YZr2Au (P4mm); HISS+SOC; volume: 24 Å³ per atom